Task: estimate the PBEsol result for NiTi3Si4 in Pm (+2.25% biaxial strain in the (001) plane).
Answer: longest distance from Ni to its first shell of neighbours 2.846 Å and strain normal to the (001) plane -3.719 %

Q: What does LDA give for ordered In0.25Ga0.75N in Cm (+1% biaxial strain in the (100) plane, other dimensions held)?
A: The electron effective mass is 0.09 m_e.

Q: What does optB88-vdW give for Sn4SSe2Te in Pm (on the lattice of Ge4SSe2Te) (remark: doubtful)?
A: The density of states within about 0.2 eV of the Fermi level is 0.036 states/eV per atom.

Q: What does rSCAN give for WTaC2 in R-3m (-4.5% biaxial strain in the (10-10) plane)?
A: The density of states within about 0.2 eV of the Fermi level is 0.377 states/eV per atom and the mean Fermi velocity is 7.044 10⁵ m/s.